Calculations on a neutral Ag vacancy in Ca2AgFeO3Se (space group P4/nmm) (Ag-rich) with DFT (r2SCAN) (remark: Another defect let the crystal relax to a form that is 8 meV per atom lower, so the crystal is unstable at 0 K, and these numbers are for the undistorted form) yield a formation energy without structural relaxation of 0.59 eV. With DFT (r2SCAN), we obtain for the neutral S vacancy (V_S) in stannite Cu2GeS4Zn (space group I-42m, no. 121) (S-rich conditions) a formation energy without structural relaxation of 3.30 eV and a total magnetic moment change ΔM of 0.0 μB.